* AgHgSbSe3 in Cmc2_1: hybrid DFT (HSE06) calculated minimum vertical gap between the valence and conduction bands 1.27 eV